DFT results

Calculations on the reaction Al(CH3)2ClF* → Al(CH3)ClF* + CH3* on Al-terminated Al3Ta(110) with optB88-vdW//rev-vdW-DF2 (remark: the same calculation in rev-vdW-DF2 missed its lab check) yield an activation barrier relative to the adsorbed reactant of 0.95 eV.

Calculations on loss of F⁻ from gaseous SO2F2⁻ to give SO2F with ωB97M-V//ωB97X-D3(BJ) (remark: not checked against measurements) yield a D(0 K) of 2.42 eV.

With HSE06 on r2SCAN+rVV10 geometries, we obtain for monoclinic HfO2 (P21/c) alloyed with Ti at 6.25% of the metal sites (clamped to the polar phase's (001) plane at -2% biaxial strain, in its own lowest orientation, one quasi-random Hf30Ti2O64 cell) (remark: not checked against measurements) a HOMO energy relative to the polar Pca2_1 film, anion-aligned of -0.08 eV and a CBM relative to the polar Pca21 film's CBM, anion-aligned of 0.01 eV.

Calculations on (cyclopentadienyl)tris(dimethylamido)hafnium adsorbed on a full inhibitor layer of butylphosphonic acid (bound by BuPO3H2 + OH* → PC4H10O3* + H2O; 3.4 per nm²), less one molecule per cell, on amorphous SiO2 with 4.1 OH per nm² (1.45 nm² cell) with rev-vdW-DF2//r2SCAN+rVV10 (remark: not checked against measurements; one patch of a glass that a learned potential made; the slab has a lower form) yield an energy change on adsorption of the intact molecule (negative if bound) of -0.95 eV.

Calculations on the aqueous cleavage of the Si-O bond of SiF2-O in the ring SiF2O(SiH2O)4 (a cluster model of SiO2) by HF (3 further explicit waters, etchant at 1 mol/L, associative path) with LC-ωPBE-D3(BJ)/SMD//B3LYP-D4 (remark: this method missed its lab check) yield a ΔG‡(25 °C, largest rise from reactants or any earlier minimum) of 48.8 kJ mol⁻¹ and a log10 of the Eyring rate constant per bond (s⁻¹) at 25 °C and 1 M etchant of 4.2.

Calculations on the reaction Ge-H* + SiH3Me → Ge-SiH2Me* + H2 (SiH3Me = methylsilane) on H-terminated Ge(100)-(2×1), one H per surface dimer atom (1.28 nm² cell, gas at 10 Pa) with transition-state theory on optB88-vdW//r2SCAN+rVV10 (remark: r2SCAN+rVV10 missed its lab check on sticking probabilities; other bonds change too) yield an Arrhenius activation energy for reaction from the adsorbed state (250 °C) of 1.47 eV, a log10(k/s⁻¹) from the adsorbed state at 250 °C of -2.5, a common logarithm of the rate coefficient for the reverse process (per second) at 250 °C of -6.5 and a log10 γ (γ = reaction probability per collision) at 250 °C of -15.4.

With PBEsol on HSE06 geometries, we obtain for a Cr dopant on a Si site (CrSi) in β-Si3N4 (charge +1, spin 1/2, about Cs symmetry, nucleus: Si with 4 N at 1.72 to 1.76 Å, 3.04 Å from the atom with the most spin, mean of 3 alike) a ∫(ρ↑ − ρ↓) dV over the atom's Voronoi cell of 0.008 electrons.

With r2SCAN, we obtain for cubic InP in F-43m (in compression along [111], other stresses relaxed) an effective elastic modulus of the slowest sound wave at a compressive strain of 20% of 7.6 GPa.

With r2SCAN, we obtain for self-trapped holes (a peroxide at charge +2) in amorphous Ga-Zn oxide (Ga:Zn = 5:1) (charge +2, as a peroxide ion, with O bonded to Ga at 1.97 Å, Zn at 2.05 Å, Zn at 2.09 Å, and O bonded to Ga at 1.98 Å, Zn at 2.12 Å) (remark: a learned potential made the glass; the holes would rather be in the valence band) an O–O bond distance of 1.538 Å, a highest harmonic vibrational frequency of the defect atoms (host fixed) of 792 cm-1 and a mean q_Bader of that O of -0.73 e.

Calculations on a Ti dopant on a Ga site (TiGa) in GaN (charge 0, spin 1/2, about Cs symmetry, nucleus: Ga with 4 N at 1.94 to 1.95 Å, 3.2 Å from the atom with the most spin, mean of 2 alike) with r2SCAN on HSE06 geometries (remark: the sign means little, as η is near 1) yield a ⁶⁹Ga quadrupole coupling constant of 2.75 MHz.

With LAK on r2SCAN geometries, we obtain for a Ga atom (bonded to 4 O at 1.82 to 1.87 Å) (the lower in coupling of 2 such) in amorphous InGaZnO4 of low density (4.75 g/cm³) (defect-free, quenched sample 5) (remark: such values missed their lab check; a learned potential made the glass) a nuclear quadrupole coupling constant C_Q of ⁷¹Ga of -12.7 MHz.

With r2SCAN+rVV10 + harmonic transition-state theory on rescaled rev-vdW-DF2 geometries and vibrations, we obtain for boron outdiffusion at the ruthenium (0001) surface (1.7 B atoms/nm², from its most stable site 2.15 to 4.3 Å deep to that up to 2.15 Å deep) (remark: not checked against measurements) a log₁₀(k/s⁻¹) at 200 °C of -9.6, a log₁₀(k/s⁻¹) at 300 °C of -5.6 and a log₁₀(k/s⁻¹) at 400 °C of -2.8.